Calculated properties

amorphous ternary oxide containing gallium and zinc in a mole ratio of 1 to 1, O atom (bonded to 2 Ga and 1 Zn at 1.83 to 1.97 Å), sample 7, generated by quenching, no defect introduced; r2SCAN (remark: such values missed their lab check; a learned potential made the glass); NQCC C_Q for ¹⁷O 5.77 MHz; electric field gradient asymmetry parameter 0.20
cubic SiC in F-43m, substitutional V on the Si site at the Si-core 30° Shockley partial, Burgers vector 1/6⟨112⟩, line along ⟨110⟩, glide plane (111), core structure: glide set, with its core atoms paired along the line, one defect per 12.3 Å of line; r2SCAN (remark: this method missed its lab check in Si); defect–dislocation interaction energy at EF = Eg/2 above the VBM, attraction counted as positive, charge 0 at the core and +1 in bulk 0.46 eV; segregation energy to the dislocation for charge state +1, sign chosen so that positive means attraction 0.46 eV; segregation energy to the dislocation for charge state 0, sign chosen so that positive means attraction 0.66 eV
heavily Be-doped 4H-SiC (P6_3mc) with 2.78% substitution on the C sublattice (1.3×10²¹ cm⁻³), periodic neutral impurity centers of 3m symmetry, pseudo-cubic site with a first shell of 4 Si, pristine r2SCAN lattice vectors, non-SOC calculation; HSE06 on r2SCAN geometries (remark: not checked against measurements; another form is close in energy, and other methods may prefer it; one dopant per cell can't show mixed charge states); number of itinerant carriers in the host bands per dopant 0.00
SiClI3(ads) → SiI3(ads) + Cl(ads) on hexagonal MoSi2(10-11) (Si termination); rev-vdW-DF2 (remark: the surface itself rearranges); dTS(Cl-Si), breaking bond 2.52 Å; ν_imag of the transition state (magnitude, slab frozen) 29 cm^-1; net Bader charge of the adsorbate at the transition state -0.50 e; ZPVE correction to the forward barrier height -0.04 eV
orthorhombic YCoSi2 in Cmcm; TASK (remark: not checked against measurements); areal ballistic conductance for transport normal to the (001) plane 0.748 ×10¹⁵ S/m²; areal ballistic conductance for transport normal to the (100) plane 0.623 ×10¹⁵ S/m²; areal ballistic conductance for transport normal to the (010) plane 0.323 ×10¹⁵ S/m²; areal ballistic conductance for transport normal to the (110) plane 0.612 ×10¹⁵ S/m²; areal ballistic conductance for transport normal to the (101) plane 0.698 ×10¹⁵ S/m²; areal ballistic conductance for transport normal to the (011) plane 0.733 ×10¹⁵ S/m²
NH3 on the (321) surface of molybdenum precovered with 7.2 bromine atoms per nm², slab area 1.11 × 10⁻¹⁴ cm² per cell; RPBE//rev-vdW-DF2 (remark: the same calculation in rev-vdW-DF2 missed its lab check on clean surfaces); adsorption energy E_ads (negative = bound) -0.40 eV; adsorption energy relative to that on the clean surface (positive = destabilized) 0.36 eV
cubic Mo3Si in Pm-3n, Rh on the Si site, rich limits from the elemental reference phases or the onset of spontaneous vacancy formation, neglecting secondary compound phases; PBEsol on r2SCAN geometries (remark: not checked against measurements); heat of solution of bulk rhodium at the Mo-rich limit -0.07 eV; heat of solution of bulk rhodium at the Si-rich limit 1.41 eV
uncovered (111) face of palladium, O atom (bonded to Ru) of intact adsorbed RuO4, adsorption density 0.95 nm⁻²; r2SCAN ΔSCF on r2SCAN+rVV10 geometries (remark: its lab check passed, but had no case like this; a charge-transfer final state, so the main line may lie higher); O 1s binding energy (referenced to the Fermi level, calibrated to one measured line) 528.92 eV
clean Ru(0001) single-crystal surface, ordered monolayer of the amine C10H6F17N (R-NH2 → RNH2*, R = 1H,1H,2H,2H-perfluorodecyl), grafting density 3.17 molecules/nm², 2 per simulation cell; rev-vdW-DF2 (remark: not checked against measurements); energy change per molecule on reaction of the gas with the uncoated surface (negative if energy is released) -1.84 eV; area-normalized reaction energy with respect to the uncoated substrate and the vapor (negative values favorable) -5.9 eV/nm²; bare-surface work function Φ0 5.35 eV
amorphous ternary oxide containing indium and zinc in a mole ratio of 1 to 2, O atom (bonded to 3 In and 1 Zn at 2.10 to 2.45 Å), sample 6, generated by quenching, no defect introduced; r2SCAN (remark: such values missed their lab check; a learned potential made the glass); NQCC C_Q for ¹⁷O 3.83 MHz; electric field gradient asymmetry parameter 0.70
aq. reaction producing GeH2F(OH) + SiH4 from H2O + GeH2F(SiH3), 1 molar in pure water, molecules treated as undissociated, explicit solvent omitted; LC-ωPBE-D3(BJ)/SMD//B3LYP-D4 (remark: checked against only a few measurements); ΔrG(25 °C) -28.7 kJ/mol
TaC in Fm-3m, free-standing 1.12 nm thick (100) film, 5 atomic layers, 300 K, current along [001]; PBEsol on rescaled r2SCAN geometries (remark: not checked against measurements); G_ball/W 13.9 G₀/nm; G_ballistic/A 0.967 ×10¹⁵ S/m²; ballistic conductance per unit area normalised by its bulk value 1.02; σ/σ_bulk (same constant τ) 0.824
interstitial N near the a-Al2O3/a-InGaZn4O7 interface, 1.7 Å into amorphous InGaZn4O7 from interface 1, bonded to 1 Al + 2 O at charge +3 and to 1 O + 3 Zn at charge -1; HSE06 (remark: one site in one model; its depth differs with its charge); net spin polarization N↑ − N↓ in charge state +1 0.00 μ_B; d_min of the N atom (bond to O, q = +1) 1.398 Å; IAO partial charge on N (charge state +1) -0.24 e
wurtzite AlN in P6_3mc, Sc–vacancy defect pair (Sc_Al–V_N), charge -2, spin 1/2, about C1 symmetry, nucleus: Al with 3 N at 1.93 to 1.96 Å, 2.77 Å from the atom with the most spin; PBEsol on HSE06 geometries; ²⁷Al CQ -7.94 MHz; Voronoi atomic spin population ρ 0.066 electrons
gaseous Al(CF3), name: (trifluoromethyl)aluminium; binary-encounter-Bethe (BEB) theory on G0W0 levels//ωB97X-D3(BJ) (remark: this method missed its lab check); total electron ionization (EI) cross-section maximum 8.23 Å²
reaction TiI4(g) + 4 SiH2Cl2(g) → TiSi2(s) + SiCl2(g) + SiI2(g) + 6 HCl(g) + 2 HI(g); ωB97M(2) with measured sublimation enthalpies and rev-vdW-DF2's formation energy of the solid (remark: the same calculation in ωB97M-V missed its lab check); ΔH_298K for the reaction 8.48 eV
cubic V in Im-3m, tensile axis ∥ [100], all other σij = 0; r2SCAN (remark: past the first instability in r2SCAN); smallest vanadium–vanadium separation at maximum stress between atoms that were neighbours at zero strain 2.66 Å; d_max(V–V) at peak stress over the neighbour pairs of the undeformed lattice 3.50 Å
uncoated rutile-phase SnO2(110), ordered monolayer of the sulfonic acid C4H10O3S (R-SO3H → RSO3* + H*, R = butyl, H* on a surface anion), grafting density 4.66 molecules/nm², 2 per simulation cell; rev-vdW-DF2 (remark: this kind of calculation missed its lab check; sensitive to the slab's thickness; such tilts were far too large; not every molecule is bonded to the surface); average angle between the molecular tails and the surface normal 25 degrees
N vacancy near the interface of SiO2 on polar Al0.25Ga0.75N surfaces, 3.2 Å into the Al0.25Ga0.75N from interface 2, the N face, (000-1), of Al0.25Ga0.75N against SiO2, at a site bonded to 2 Al + 2 Ga, Fermi level at the VBM of Al0.25Ga0.75N, against N2 molecules; HSE06 (remark: one site in one model; includes a wider rearrangement of the stack; not checked against measurements); E^f (q = +3) -1.75 eV; E^f (q = +2) -0.49 eV
beta-Ga2O3 in C2/m, Be on Ga's site next to C on O's site, charge 0, spin 1/2, on the Ga site with 4 O at a mean 1.84 Å and the O site with 3 Ga at a mean 1.87 Å, about C1 symmetry, nucleus: Ga with 4 O at 1.83 to 1.87 Å, 4.75 Å from the atom with the most spin; HSE06 (remark: this charge is never the stable one; the isotropic part lacks core polarization); A_iso(⁶⁹Ga) 21.5 MHz; anisotropic part (A∥ − a_iso)/2 of the ⁶⁹Ga hyperfine interaction 1.31 MHz
β-Si3N4 in P6_3/m, Ge–P defect pair (Ge_Si–P_Si), net magnetization 0 μB (q = +1), 1 μB (q = 0); r2SCAN + one-dimensional multiphonon theory with HSE06 coupling (remark: one charge is never the lowest (negative U); such values missed their lab check badly, and real capture can be far faster); direct multiphonon-emission cross section for valence-band hole capture at room temperature, q = 0 2.5e-23 cm²
Sb-doped ZnTe (F-43m, 6.25% of Te sites substituted, 1.1×10²¹ cm⁻³), r2SCAN+rVV10-optimized lattice of the undoped material, ordered uncharged dopants; r2SCAN (remark: not checked against measurements); SOC-induced change in E_VBM − EF (undoped host, rigid-band approximation, same hole concentration) 0.173 eV
Sc- and Mo-codoped o-Hf0.5Zr0.5O2 (Pca2₁), Sc at 12.5% and Mo at 6.25% of the cation sublattice, cell relaxed to zero stress, single Hf13Zr13Sc4Mo2O64 SQS, all units switched together via the tetragonal structure; r2SCAN+rVV10; mean distance moved by the anions relative to the cations 0.534 Å; path-averaged dynamical charge of the anion -1.94 e
aqueous-phase hydrolysis of the Si-O linkage by H3O⁺ in the SiF3-OSiH3 cluster representing SiO2, no further explicit waters, etchant at 1 mol/L, associative path; PBE0-D3(BJ)/SMD//B3LYP-D4 (remark: this method missed its lab check; with so few waters the barrier may be far off); activation free energy at 25 °C (largest rise from the reactants or any earlier minimum) 110.7 kJ/mol; common logarithm of the transition-state theory (TST) rate per bond per second in 1 molar etchant at 25 °C -6.6